DFT results

formula & symmetry & method & result \\
\hline
YCuGe & P63/mmc & DFT-r2SCAN & interband ε$_{2}$ at 3 eV 8.6; interband ε$_{2}$ at 5 eV 9.6 \\
MgPd$_{4}$Sb$_{2}$ & P4/mmm, No. 123 & DFT-r2SCAN & interband ε$_{2}$ at 0.5 eV 57; interband ε$_{2}$ at 0.75 eV 18; interband ε$_{2}$ at 1 eV 7.7; interband ε$_{2}$ at 1.25 eV 4.0; interband ε$_{2}$ at 1.5 eV 2.6; interband ε$_{2}$ at 2 eV 3.3 \\
HfP$_{2}$ & P4/nmm, No. 129 & DFT-r2SCAN & interband ε$_{2}$ at 3 eV 15; interband ε$_{2}$ at 5 eV 16 \\
Co2NiCu & R-3m & DFT-r2SCAN & interband ε$_{2}$ at 0.5 eV 49; interband ε$_{2}$ at 0.75 eV 28; interband ε$_{2}$ at 1 eV 27; interband ε$_{2}$ at 1.25 eV 26; interband ε$_{2}$ at 1.5 eV 26; interband ε$_{2}$ at 2 eV 20 \\
Cu3Ag & I4/mmm & DFT-r2SCAN & interband ε$_{2}$ at 3 eV 6.0; interband ε$_{2}$ at 5 eV 5.1 \\
ScMo & P4/nmm, No. 129 & DFT-r2SCAN & interband ε$_{2}$ at 0.5 eV 58; interband ε$_{2}$ at 0.75 eV 47; interband ε$_{2}$ at 1 eV 47; interband ε$_{2}$ at 1.25 eV 36; interband ε$_{2}$ at 1.5 eV 30; interband ε$_{2}$ at 2 eV 22 \\
TiFeGe & I4/mmm, No. 139 & DFT-r2SCAN & interband ε$_{2}$ at 3 eV 14; interband ε$_{2}$ at 5 eV 9.7 \\
TiZn$_{15}$ & P$\bar{6}$m2, No. 187 & DFT-r2SCAN & interband ε$_{2}$ at 3 eV 20; interband ε$_{2}$ at 5 eV 3.5 \\
CaY$_{2}$Ga$_{2}$ & P4/mbm, No. 127 & DFT-r2SCAN & interband ε$_{2}$ at 0.5 eV 38; interband ε$_{2}$ at 0.75 eV 30; interband ε$_{2}$ at 1 eV 30; interband ε$_{2}$ at 1.25 eV 28; interband ε$_{2}$ at 1.5 eV 25; interband ε$_{2}$ at 2 eV 14 \\
Pd$_{6}$AgGe & P4/mmm, No. 123 & DFT-r2SCAN & interband ε$_{2}$ at 0.5 eV 100; interband ε$_{2}$ at 0.75 eV 62; interband ε$_{2}$ at 1 eV 39; interband ε$_{2}$ at 1.25 eV 27; interband ε$_{2}$ at 1.5 eV 22; interband ε$_{2}$ at 2 eV 19 \\
BaAu$_{6}$Zn$_{12}$ & R$\bar{3}$m, No. 166 & DFT-r2SCAN & interband ε$_{2}$ at 0.5 eV 105; interband ε$_{2}$ at 0.75 eV 57; interband ε$_{2}$ at 1 eV 37; interband ε$_{2}$ at 1.25 eV 32; interband ε$_{2}$ at 1.5 eV 31; interband ε$_{2}$ at 2 eV 23 \\
V$_{2}$CrCo$_{3}$Ga$_{2}$ & Pn$\bar{3}$m, No. 224 & DFT-r2SCAN & interband ε$_{2}$ at 3 eV 24; interband ε$_{2}$ at 5 eV 7.9 \\
AgGa$_{6}$Al$_{12}$ & R$\bar{3}$, No. 148 & DFT-r2SCAN & interband ε$_{2}$ at 3 eV 8.7; interband ε$_{2}$ at 5 eV 1.9 \\
SrCa$_{3}$Pd$_{8}$ & R3m, No. 160 & DFT-r2SCAN & interband ε$_{2}$ at 0.5 eV 28; interband ε$_{2}$ at 0.75 eV 35; interband ε$_{2}$ at 1 eV 37; interband ε$_{2}$ at 1.25 eV 35; interband ε$_{2}$ at 1.5 eV 31; interband ε$_{2}$ at 2 eV 17 \\
LaMgAuZn$_{2}$ & Imm2, No. 44 & DFT-r2SCAN & interband ε$_{2}$ at 3 eV 9.0; interband ε$_{2}$ at 5 eV 5.2 \\
MgZr2Zn2 & Cmmm & DFT-r2SCAN & interband ε$_{2}$ at 0.5 eV 34; interband ε$_{2}$ at 0.75 eV 20; interband ε$_{2}$ at 1 eV 27; interband ε$_{2}$ at 1.25 eV 36; interband ε$_{2}$ at 1.5 eV 29; interband ε$_{2}$ at 2 eV 23 \\
Y$_{2}$Os$_{2}$Ge$_{2}$B & C2/m, No. 12 & DFT-r2SCAN & interband ε$_{2}$ at 0.5 eV 21; interband ε$_{2}$ at 0.75 eV 23; interband ε$_{2}$ at 1 eV 15; interband ε$_{2}$ at 1.25 eV 14; interband ε$_{2}$ at 1.5 eV 15; interband ε$_{2}$ at 2 eV 12 \\
Ta$_{2}$Nb$_{6}$W & P$\bar{1}$, No. 2 & DFT-r2SCAN & interband ε$_{2}$ at 3 eV 19; interband ε$_{2}$ at 5 eV 23 \\
AgTeSe$_{2}$ & Pmn2$_{1}$, No. 31 & r²SCAN+rVV10 & interband ε$_{2}$ at 0.5 eV 6.0; interband ε$_{2}$ at 0.75 eV 7.2; interband ε$_{2}$ at 1 eV 5.8; interband ε$_{2}$ at 1.25 eV 5.6; interband ε$_{2}$ at 1.5 eV 5.9; interband ε$_{2}$ at 2 eV 6.4 \\
YAgAl & Pnma, No. 62 & DFT-r2SCAN & interband ε$_{2}$ at 3 eV 8.1; interband ε$_{2}$ at 5 eV 7.2 \\
RhPt$_{2}$Cu$_{5}$ & I4/mmm, No. 139 & DFT-r2SCAN & interband ε$_{2}$ at 0.5 eV 121; interband ε$_{2}$ at 0.75 eV 58; interband ε$_{2}$ at 1 eV 38; interband ε$_{2}$ at 1.25 eV 27; interband ε$_{2}$ at 1.5 eV 22; interband ε$_{2}$ at 2 eV 16 \\
Fe$_{2}$Pd$_{2}$Pt & Immm, No. 71 & DFT-r2SCAN & interband ε$_{2}$ at 3 eV 15; interband ε$_{2}$ at 5 eV 5.9 \\
PdPtSe$_{4}$ & P2/m, No. 10 & r²SCAN+rVV10 & interband ε$_{2}$ at 0.5 eV 22; interband ε$_{2}$ at 0.75 eV 30; interband ε$_{2}$ at 1 eV 43; interband ε$_{2}$ at 1.25 eV 40; interband ε$_{2}$ at 1.5 eV 27; interband ε$_{2}$ at 2 eV 26 \\
Ba$_{2}$PdAuSb$_{2}$ & P$\bar{6}$m2, No. 187 & r²SCAN+rVV10 & interband ε$_{2}$ at 0.5 eV 2.6; interband ε$_{2}$ at 0.75 eV 15; interband ε$_{2}$ at 1 eV 16; interband ε$_{2}$ at 1.25 eV 9.2; interband ε$_{2}$ at 1.5 eV 7.8; interband ε$_{2}$ at 2 eV 12 \\